DFT results

formula  space group  method  result
K3NaOsO6  R-3c  r²SCAN  ΔH_f -1.58 eV atom⁻¹
Sc5PtAu2  Pbam  r²SCAN  d_NN(Sc–Pt) 2.58 Å; d_NN(Sc–Au) 2.70 Å
Mg5Pt6Zn  Cmmm  r²SCAN  ΔH_f -0.87 eV atom⁻¹
Tl3AcPu2Se6  C2/m  r²SCAN+rVV10  ΔH_f -1.47 eV atom⁻¹
Sc3RhPd2Ga3  P-62m  r²SCAN  EFG V_zz (Pd) 16.4 ×10²¹ V/m²; Pd quadrupolar asymmetry parameter η_Q 0.00; magnitude of C_Q(Pd) 261 MHz; position of the highest-frequency peak in the palladium NQR spectrum 78.3 MHz; EFG V_zz (Ga) 5.23 ×10²¹ V/m²; Ga quadrupolar asymmetry parameter η_Q 0.16
Pt4Ge2Bi3  C2/m  r²SCAN  ΔH_f -0.26 eV atom⁻¹
BaMnTeO6  P312  r²SCAN+U  dE_g/dP 32.5 meV/GPa; calculated bandgap volume deformation potential α_V -3.19 eV; calculated slope of the minimum direct gap vs. ln(V/V_0) -3.34 eV; logarithmic derivative of the magnetic moment with respect to volume 0.32; bulk modulus B 98.3 GPa
Mg6In2Sn  P4_2/mnm  r²SCAN  C11 66.7 GPa; C12 33.9 GPa; C13 34.0 GPa; C33 68.6 GPa; C44 19.1 GPa; C66 16.2 GPa